| Crystal | Space group | Functional | Result |
|---|---|---|---|
| LaY₂Si₆N₁₁ | P4bm, tetragonal | DFT (r2SCAN) | crystallographic density Dx 4.33 g cm⁻³; formation energy ΔEcp relative to the most competing phases 18 meV atom⁻¹; cohesive energy (E_coh) 6.16 eV atom⁻¹ |
| dolomite-type BaTi(BO₃)₂ | - | hybrid DFT (HSE06) | calculated direct band gap 4.24 eV |